Within r2SCAN meta-GGA, LaGd2Al3Te6 (space group P1) is found to have a longitudinal sound velocity v_l (polycrystalline) of 3.917 km s⁻¹, a speed of sound (shear waves, polycrystal) of 2.333 km s⁻¹ and a Θ_D (elastic) of 252.9 K.